We ran HSE06 on the Cl-Li pair (Cl_{O}–Li_{Ga}) in beta-gallium oxide (space group C2/m) (ground-state configuration in each charge state) (remark: the supercell may bias an open shell's anisotropy; not checked against measurements) and found that its lowest principal value of the elastic dipole (positive if it expands the crystal) (charge 0) is 9.2 eV, its middle principal value of the elastic dipole (positive if it expands the crystal) (charge 0) is 10.5 eV and its highest principal value of the elastic dipole (positive if it expands the crystal) (charge 0) is 11.3 eV.